Computed values

We ran HSE06 hybrid DFT on Pb2PdCl6 [C2/m] and found that its computed least direct gap is 2.97 eV. When the H–Si(O)–Si–Cl dimer structure subjected to +1.5% applied strain is calculated with DFT (PBE), the strain and crowding energy is 1.03 eV per dimer.